Compound & System & Theory & Remark & Result \\
\hline
pristine Cu(111) & Mo atom (in Cl2Mo; bonded to 2 Cl, and to 4 Cu of the surface) of the adsorbed product of the step MoCl3* → MoCl2* + Cl* (earlier: MoCl5 dissociates at its bond to Cl, then the fragment gives Cl to the face), surface coverage 1.14 nm⁻² & RPBE ΔSCF on r2SCAN+rVV10 geometries & its lab check passed, but had no case like this; its calibration, in a metal, may not carry over; the product may have lower forms; about the mean of a spin-split line; less sure for a transition metal in a compound & Mo 3d5/2 binding energy (referenced to the Fermi level, calibrated to one measured line) 227.59 eV \\
bare Mo(110) & surface Mo atom (bonded to 10 Mo, and to N and C of the adsorbate; 0.1 Å above the adsorbate-free surface's top heavy atom) beside the adsorbed product of the step NMe2* → MeN=CH2* + H* (earlier: NMe2 is adsorbed alone), coverage 0.89 per nm² & RPBE ΔSCF on r2SCAN+rVV10 geometries & its lab check passed, but had no case like this; the product may have lower forms & Mo 3d5/2 binding energy (referenced to the Fermi level, calibrated to one measured line) 227.88 eV; XPS chemical shift of Mo 3d5/2 from the substrate component -0.01 eV \\
pristine Al(111) & Mo atom (in F5Mo; bonded to 5 F, and to Al of the surface) of the adsorbed product of the step MoF6 → MoF5* + F*, surface coverage 0.91 nm⁻² & r2SCAN ΔSCF on r2SCAN+rVV10 geometries & its lab check passed, but had no case like this; its calibration, in a metal, may not carry over; the product may have lower forms; about the mean of a spin-split line; less sure for a transition metal in a compound & Mo 3d5/2 binding energy (referenced to the Fermi level, calibrated to one measured line) 229.11 eV \\